Computed values

1. La₂AgKBr₈ [P2/m]: r2SCAN+rVV10 shifted to the HSE06 gap n(589 nm) at 39° from the a axis 1.84, index of refraction along b at a wavelength of 589 nm 1.90, refractive index (589 nm, 42° from c) 1.95